Simulation summary

Task: estimate the v2-sregTM result for a neutral Sc vacancy in Sc2HfS4 (Cmmm) (28-atom cell).
Answer: density of electronic states g(E) within roughly 0.4 eV on either side of the Fermi level 0.349 states/eV per atom

Task: estimate the r2SCAN result for the (100) surface of KH2MnPO5 (Pmn21) (8.5 Å film) (remark: not the ground state).
Answer: net spin moment 0.50 μ_B/atom